DFT results

O(2×2)/Ru(0001) (θ = 0.25 ML, hcp hollow), reaction MoO2Cl2 → MoO2Cl* + Cl* (dissociative adsorption), slab model with a 1.01 nm² lateral cell | RPBE//r²SCAN+rVV10 (remark: not checked against measurements) | E(product) − E(separated reactants) -0.05 eV | reaction energy for the lowest-energy site found, from separated reactants to product -0.41 eV